Crystal & Case & Functional & Remark & Log10 of the net rate per site in s⁻¹, ignoring competing reactions (150 °C) & Log10 of the net rate per site in s⁻¹, ignoring competing reactions (250 °C) & Log10 of the net rate per site in s⁻¹, ignoring competing reactions (350 °C) \\
\hline
amorphous HfO$_{2}$ with 6.7 OH/nm² & reaction O-H* + HfCp(OMe)3 → O-Hf(OMe)3* + CpH (HfCp(OMe)3 = (cyclopentadienyl)trimethoxohafnium) at a full inhibitor layer of butanethiol (bound by BuSH + OH* → C4H9S* + H2O; 3.3 per nm²), less one molecule per cell,, at a gas pressure of 10 Pa, in a 1.19 nm² simulation cell & transition-state theory on rev-vdW-DF2//r2SCAN+rVV10 & not checked against measurements; one patch of a glass that a learned potential made; with estimated vibrations & -7.5 & -7.5 & -7.4 \\